Computed values

| Crystal | System | Method | Remark | Result |
|---|---|---|---|---|
| the aqueous cleavage of the Si-C bond of Si(OSiH3)(OH)2-CH3 (a cluster model of a low-k organosilicate) by OH⁻ with N(CH3)4⁺ | 3 further explicit waters, etchant at 1 mol/L, its parts already together, associative path | ωB97M-V/C-PCM//B3LYP-D4 | this method missed its lab check; B3LYP-D4 and ωB97M-V disagree, so the saddle may be misplaced | Gibbs free energy of activation ΔG‡ at 25 °C for the greatest climb from the reactants or any previously reached minimum 125.8 kJ/mol; lg(k/s⁻¹) per bond from Eyring theory at 25 °C and c(preassociated etchant) = 1 mol/L -9.2 |
| wet-etch step in which aqueous HF2⁻ breaks the Si-H bond of the silicon model cluster Si(SiH3)3-H | 1 further explicit water, etchant at 1 mol/L, associative path | ωB97M-V/C-PCM//B3LYP-D4 | this method missed its lab check; rough, as its top isn't a saddle; with so few waters the barrier may be far off | Gibbs free energy of activation ΔG‡ at 25 °C for the greatest climb from the reactants or any previously reached minimum 93.8 kJ/mol; base-10 logarithm of the per-bond Eyring rate in s⁻¹ at 25 °C and an etchant concentration of 1 mol L⁻¹ -3.6 |
| Si-Si bond cleavage in SiF3-Si(OH)3 (a cluster model of silicon) by F⁻ in aqueous solution | 3 further explicit waters, etchant at 1 mol/L, an alternative to the lowest path found, associative path | r²SCAN-D4/SMD//B3LYP-D4 | this method missed its lab check; rough, as a constrained structure stands in for a saddle | Gibbs free energy of activation ΔG‡ at 25 °C for the greatest climb from the reactants or any previously reached minimum 102.1 kJ/mol |
| aqueous-phase oxidation of the silicon–germanium bond in SiH(GeH3)2-GeH3 (a model cluster for SiGe) using H2O2 as the oxidant along with NH3 | 3 further explicit waters, etchant at 1 mol/L, its parts already together, multistep oxidation | ωB97M-V/SMD//B3LYP-D4 | this method missed its lab check; ωB97M-V's barriers for Ge and SiGe are far above those from measured etch rates | Gibbs free energy of activation ΔG‡ at 25 °C for the greatest climb from the reactants or any previously reached minimum 83.8 kJ/mol; lg(k/s⁻¹) per bond from Eyring theory at 25 °C and c(preassociated etchant) = 1 mol/L -1.9 |
| aqueous-phase oxidation of SiH3-GeH3 (a cluster representing SiGe) at the Si-Ge bond by the ClO⁻ ion | 3 further explicit waters, etchant at 1 mol/L, an alternative to the lowest path found, multistep oxidation | LC-ωPBE-D3(BJ)/SMD//B3LYP-D4 | this method missed its lab check; the vibrations don't confirm a saddle; only the oxidant's O transfer was searched, and its Cl transfer may be much faster; ωB97M-V's barriers for Ge and SiGe are far above those from measured etch rates | Gibbs free energy of activation ΔG‡ at 25 °C for the greatest climb from the reactants or any previously reached minimum 85.5 kJ/mol |
| the aqueous cleavage of the Si-Si bond of SiH2-SiH2 in the ring SiH2(SiH2)5 (a cluster model of amorphous silicon) by F⁻ | 3 further explicit waters, etchant at 1 mol/L, an alternative to the lowest path found, associative path | LC-ωPBE-D3(BJ)/SMD//B3LYP-D4 | this method missed its lab check; rough, as a constrained structure stands in for a saddle | Gibbs free energy of activation ΔG‡ at 25 °C for the greatest climb from the reactants or any previously reached minimum 116.0 kJ/mol |
| the aqueous cleavage of the Nb-N bond of NbO(OH)2-NHNbO(OH)2 (a cluster model of the oxidised surface of a nitride of Nb) by H2O2 (keeping its O-O bond) | 3 further explicit waters, etchant at 1 mol/L, a path on which the metal first binds the new group | ωB97M-V/SMD//B3LYP-D4 | this method missed its lab check; the metal has fewer neighbors than in many solids, so may react far more easily than its film; the metal may hold too few waters; ωB97M-V's barriers on metals are below measured ones; forms with a further bridge, which can be much lower, were left out | Gibbs free energy of activation ΔG‡ at 25 °C for the greatest climb from the reactants or any previously reached minimum 7.5 kJ/mol; base-10 logarithm of the per-bond Eyring rate in s⁻¹ at 25 °C and an etchant concentration of 1 mol L⁻¹ 11.5 |
| aqueous-phase scission of the Si-N linkage of the cluster Si(NH2)2(OH)-NH2 (model for Si3N4) by HO2⁻, keeping the anion's O-O bond unbroken | 3 further explicit waters, etchant at 1 mol/L, associative path | ωB97M-V/SMD//B3LYP-D4 | this method missed its lab check; ωB97M-V's Si-N barriers are far below those from measured etch rates | Gibbs free energy of activation ΔG‡ at 25 °C for the greatest climb from the reactants or any previously reached minimum 38.2 kJ/mol; base-10 logarithm of the per-bond Eyring rate in s⁻¹ at 25 °C and an etchant concentration of 1 mol L⁻¹ 6.1; log_10 of the per-bond second-order Eyring rate constant (M⁻¹ s⁻¹) at 25 °C in the dilute limit 6.1 |
| the aqueous cleavage of the Si-O bond of SiF3-OH by H3PO4 with H3O⁺ | 3 further explicit waters, etchant at 1 mol/L, its parts already together, associative path | r²SCAN-D4/SMD//B3LYP-D4 | this method missed its lab check | Gibbs free energy of activation ΔG‡ at 25 °C for the greatest climb from the reactants or any previously reached minimum 52.6 kJ/mol; lg(k/s⁻¹) per bond from Eyring theory at 25 °C and c(preassociated etchant) = 1 mol/L 3.6 |
| the aqueous cleavage of the Si-Si bond of SiHF2-SiH3 (a cluster model of silicon) by water (helped by NH3) | 3 further explicit waters, etchant at 1 mol/L, an alternative to the lowest path found, associative path | DLPNO-CCSD(T)/CBS//B3LYP-D4 plus ωB97M-V/SMD solvation | this method missed its lab check | Gibbs free energy of activation ΔG‡ at 25 °C for the greatest climb from the reactants or any previously reached minimum 54.4 kJ/mol |
| scission by HF(aq) with H3PO4(aq) of the Si–N bond in the Si(NH2)2(OH)-NH2 cluster model of SiN_x | 3 further explicit waters, etchant at 1 mol/L, its parts already together, an alternative to the lowest path found, associative path | PBE0-D3(BJ)/SMD//B3LYP-D4 | this method missed its lab check; ωB97M-V's Si-N barriers are far below those from measured etch rates | Gibbs free energy of activation ΔG‡ at 25 °C for the greatest climb from the reactants or any previously reached minimum 43.0 kJ/mol |
| the aqueous cleavage of the Si-O bond of Si(OH)3-OSi(OH)2F (a cluster model of SiO2) by water (helped by H3PO4) | 3 further explicit waters, etchant at 1 mol/L, associative path | r²SCAN-D4/SMD//B3LYP-D4 | this method missed its lab check | Gibbs free energy of activation ΔG‡ at 25 °C for the greatest climb from the reactants or any previously reached minimum 59.7 kJ/mol; base-10 logarithm of the per-bond Eyring rate in s⁻¹ at 25 °C and an etchant concentration of 1 mol L⁻¹ 2.3 |
| the aqueous cleavage of the Si-O bond of SiH2(SiH3)-OH (a cluster model of silicon) by OH⁻ | 3 further explicit waters, etchant at 1 mol/L, associative path | ωB97M-V/C-PCM//B3LYP-D4 | this method missed its lab check | Gibbs free energy of activation ΔG‡ at 25 °C for the greatest climb from the reactants or any previously reached minimum 48.1 kJ/mol; base-10 logarithm of the per-bond Eyring rate in s⁻¹ at 25 °C and an etchant concentration of 1 mol L⁻¹ 4.4 |
| the aqueous cleavage of the Si-Ge bond of Si(OH)3-Ge(SiH3)3 (a cluster model of SiGe) by F⁻ | 3 further explicit waters, etchant at 1 mol/L, associative path | LC-ωPBE-D3(BJ)/SMD//B3LYP-D4 | this method missed its lab check; ωB97M-V's barriers for Ge and SiGe are far above those from measured etch rates | Gibbs free energy of activation ΔG‡ at 25 °C for the greatest climb from the reactants or any previously reached minimum 45.7 kJ/mol; base-10 logarithm of the per-bond Eyring rate in s⁻¹ at 25 °C and an etchant concentration of 1 mol L⁻¹ 4.8 |
| NH3-facilitated splitting of the Si–N linkage of Si(NH2)2(OH)-N(SiH3)2 (a molecular model of silicon nitride) by water in aqueous media | 3 further explicit waters, etchant at 1 mol/L, associative path | LC-ωPBE-D3(BJ)/SMD//B3LYP-D4 | this method missed its lab check; probably overstates the barrier, as another protonated group would leave first; ωB97M-V's Si-N barriers are far below those from measured etch rates | ΔG‡ at 25 °C (maximum rise in G from the reactants or any prior on- or off-path minimum) 96.5 kJ/mol; base-10 logarithm of the per-bond Eyring rate in s⁻¹ at 25 °C and an etchant concentration of 1 mol L⁻¹ -4.1 |
| Ti-O bond breaking by HF(aq) in TiO2 modeled as a Ti(OH)2F-OTi(OH)3 cluster | 3 further explicit waters, etchant at 1 mol/L, an alternative to the lowest path found, a path on which the metal first binds the new group | LC-ωPBE-D3(BJ)/SMD//B3LYP-D4 | this method missed its lab check; the metal has fewer neighbors than in many solids, so may react far more easily than its film; the metal may hold too few waters; ωB97M-V's barriers on metals are below measured ones; forms with a further bridge, which can be much lower, were left out | Gibbs free energy of activation ΔG‡ at 25 °C for the greatest climb from the reactants or any previously reached minimum 34.0 kJ/mol |
| cleavage of the In–O bond by aqueous F⁻ in the In(OH)2(H2O)-OIn(OH)2(H2O) cluster model of In2O3 | 3 further explicit waters, etchant at 1 mol/L, a path on which the metal first binds the new group | LC-ωPBE-D3(BJ)/SMD//B3LYP-D4 | this method missed its lab check; the metal has fewer neighbors than in many solids, so may react far more easily than its film; the metal may hold too few waters; ωB97M-V's barriers on metals are below measured ones; forms with a further bridge, which can be much lower, were left out | Gibbs free energy of activation ΔG‡ at 25 °C for the greatest climb from the reactants or any previously reached minimum 35.8 kJ/mol; base-10 logarithm of the per-bond Eyring rate in s⁻¹ at 25 °C and an etchant concentration of 1 mol L⁻¹ 6.5 |
| the aqueous cleavage of the Al-N bond of Al(OH)F(H2O)-NHAl(OH)2(H2O) (a cluster model of AlN) by HF2⁻ | 3 further explicit waters, etchant at 1 mol/L, a path on which the metal first binds the new group | ωB97M-V/SMD//B3LYP-D4 | this method missed its lab check; rough, as its top isn't a saddle; the metal has fewer neighbors than in many solids, so may react far more easily than its film; the metal may hold too few waters; ωB97M-V's barriers on metals are below measured ones; forms with a further bridge, which can be much lower, were left out | Gibbs free energy of activation ΔG‡ at 25 °C for the greatest climb from the reactants or any previously reached minimum 44.5 kJ/mol; base-10 logarithm of the per-bond Eyring rate in s⁻¹ at 25 °C and an etchant concentration of 1 mol L⁻¹ 5.0 |
| Sc-N bond breaking by H3PO4(aq) in ScN modeled as a Sc(OH)2(H2O)-NHSc(OH)2(H2O) cluster | 3 further explicit waters, etchant at 1 mol/L, a path on which the metal first binds the new group | ωB97M-V/C-PCM//B3LYP-D4 | this method missed its lab check; the metal has fewer neighbors than in many solids, so may react far more easily than its film; the metal may hold too few waters; ωB97M-V's barriers on metals are below measured ones; forms with a further bridge, which can be much lower, were left out | ΔG‡ at 25 °C (maximum rise in G from the reactants or any prior on- or off-path minimum) 65.1 kJ/mol; base-10 logarithm of the per-bond Eyring rate in s⁻¹ at 25 °C and an etchant concentration of 1 mol L⁻¹ 1.4 |
| aqueous cleavage of the Si-P bond in SiH2(OH)-PH2 (cluster model of phosphorus-doped silicon) by NH2O⁻ | 3 further explicit waters, etchant at 1 mol/L, associative path | ωB97M-V/C-PCM//B3LYP-D4 | this method missed its lab check | Gibbs free energy of activation ΔG‡ at 25 °C for the greatest climb from the reactants or any previously reached minimum 38.1 kJ/mol; base-10 logarithm of the per-bond Eyring rate in s⁻¹ at 25 °C and an etchant concentration of 1 mol L⁻¹ 6.1 |
| Si-Ge bond breaking by HF(aq) in SiGe modeled as a Si(GeH3)(OH)2-GeH3 cluster | 1 further explicit water, etchant at 1 mol/L, associative path | r²SCAN-D4/SMD//B3LYP-D4 | this method missed its lab check; ωB97M-V's barriers for Ge and SiGe are far above those from measured etch rates | Gibbs free energy of activation ΔG‡ at 25 °C for the greatest climb from the reactants or any previously reached minimum 72.4 kJ/mol; base-10 logarithm of the per-bond Eyring rate in s⁻¹ at 25 °C and an etchant concentration of 1 mol L⁻¹ 0.1 |
| neutral Si–N hydrolysis of SiF3-NHSiH3 (Si3N4 cluster model) in water | 2 further explicit waters, in pure water, an alternative to the lowest path found, associative path | ωB97M-V/C-PCM//B3LYP-D4 | this method missed its lab check; rough, as a constrained structure stands in for a saddle; ωB97M-V's Si-N barriers are far below those from measured etch rates | Gibbs free energy of activation ΔG‡ at 25 °C for the greatest climb from the reactants or any previously reached minimum 51.5 kJ/mol |
| Si–Ge bond scission in aqueous SiH(OH)2-GeH3, a molecular model of SiGe, by H2O with the aid of H3PO4 | 3 further explicit waters, etchant at 1 mol/L, an alternative to the lowest path found, associative path | PBE0-D3(BJ)/SMD//B3LYP-D4 | this method missed its lab check; ωB97M-V's barriers for Ge and SiGe are far above those from measured etch rates | Gibbs free energy of activation ΔG‡ at 25 °C for the greatest climb from the reactants or any previously reached minimum 83.3 kJ/mol |
| the aqueous cleavage of the Si-H bond of SiH(GeH3)2-H (a cluster model of SiGe) by OH⁻ with N(CH3)4⁺ | 3 further explicit waters, etchant at 1 mol/L, its parts already together, an alternative to the lowest path found, associative path | ωB97M-V/C-PCM//B3LYP-D4 | this method missed its lab check | Gibbs free energy of activation ΔG‡ at 25 °C for the greatest climb from the reactants or any previously reached minimum 78.3 kJ/mol |
| cleavage of the Si-N bond in Si(NH2)2(OH)-NHSiH3 (Si3N4 cluster model) by aqueous HF in the presence of acetic acid | 3 further explicit waters, etchant at 1 mol/L, its parts already together, an alternative to the lowest path found, associative path | r²SCAN-D4/SMD//B3LYP-D4 | this method missed its lab check; ωB97M-V's Si-N barriers are far below those from measured etch rates | Gibbs free energy of activation ΔG‡ at 25 °C for the greatest climb from the reactants or any previously reached minimum 50.0 kJ/mol |
| aqueous cleavage of the Si-As bond of SiH2(OH)-AsH2 (a cluster model of arsenic-doped silicon) by F⁻ with NH4⁺ | 3 further explicit waters, etchant at 1 mol/L, its parts already together, associative path | ωB97M-V/SMD//B3LYP-D4 | this method missed its lab check | Gibbs free energy of activation ΔG‡ at 25 °C for the greatest climb from the reactants or any previously reached minimum 37.7 kJ/mol; lg(k/s⁻¹) per bond from Eyring theory at 25 °C and c(preassociated etchant) = 1 mol/L 6.2 |
| aqueous oxidation of the Si-Si bond of SiH(OH)-SiH2 in the ring SiH(OH)(SiH2)3 (a cluster model of amorphous silicon) by HO2⁻ | 3 further explicit waters, etchant at 1 mol/L, multistep oxidation | r²SCAN-D4/SMD//B3LYP-D4 | this method missed its lab check | ΔG‡ at 25 °C (maximum rise in G from the reactants or any prior on- or off-path minimum) 26.7 kJ/mol |
| Si-N cleavage reaction in silicon nitride wet etching by aqueous HF2⁻ (model cluster Si(NH2)3-NH2) | 1 further explicit water, etchant at 1 mol/L, an alternative to the lowest path found, associative path | ωB97M-V/SMD//B3LYP-D4 | this method missed its lab check; with so few waters the barrier may be far off; ωB97M-V's Si-N barriers are far below those from measured etch rates | Gibbs free energy of activation ΔG‡ at 25 °C for the greatest climb from the reactants or any previously reached minimum 57.7 kJ/mol |
| water-induced Si–O bond rupture facilitated by aqueous H3PO4 in the organosilicate low-k model compound Si(CH3)2F-OSiH3 | 3 further explicit waters, etchant at 1 mol/L, associative path | ωB97M-V/C-PCM//B3LYP-D4 | this method missed its lab check | Gibbs free energy of activation ΔG‡ at 25 °C for the greatest climb from the reactants or any previously reached minimum 92.8 kJ/mol; base-10 logarithm of the per-bond Eyring rate in s⁻¹ at 25 °C and an etchant concentration of 1 mol L⁻¹ -3.5 |
| aqueous oxidation of the Ge-H bond of GeH2(GeH3)-H (a cluster model of germanium) by peracetic acid with HF | 3 further explicit waters, etchant at 1 mol/L, its parts already together, one-step oxidation | PBE0-D3(BJ)/SMD//B3LYP-D4 | this method missed its lab check; B3LYP-D4 and ωB97M-V disagree, so the saddle may be misplaced; ωB97M-V's barriers for Ge and SiGe are far above those from measured etch rates | Gibbs free energy of activation ΔG‡ at 25 °C for the greatest climb from the reactants or any previously reached minimum 100.4 kJ/mol; lg(k/s⁻¹) per bond from Eyring theory at 25 °C and c(preassociated etchant) = 1 mol/L -4.8 |
| aqueous cleavage of the Ge-Ge bond of GeH2-Ge on an edge of a ten-atom cage cut from germanium and capped with H, as on a (100) face (a cluster model of germanium) by water | 3 further explicit waters, in pure water, an alternative to the lowest path found, direct path with no adduct | ωB97M-V/SMD//B3LYP-D4 | this method missed its lab check; rough, as a constrained structure stands in for a saddle; ωB97M-V's barriers for Ge and SiGe are far above those from measured etch rates | Gibbs free energy of activation ΔG‡ at 25 °C for the greatest climb from the reactants or any previously reached minimum 164.9 kJ/mol |
| aqueous silicon–silicon bond oxidation in the Si(OH)3–Si(SiH3)3 cluster model of Si with peracetic acid as the oxidizer | 3 further explicit waters, etchant at 1 mol/L, multistep oxidation | ωB97M-V/SMD//B3LYP-D4 | this method missed its lab check | Gibbs free energy of activation ΔG‡ at 25 °C for the greatest climb from the reactants or any previously reached minimum 68.5 kJ/mol; base-10 logarithm of the per-bond Eyring rate in s⁻¹ at 25 °C and an etchant concentration of 1 mol L⁻¹ 0.8; log_10 of the per-bond second-order Eyring rate constant (M⁻¹ s⁻¹) at 25 °C in the dilute limit 0.8 |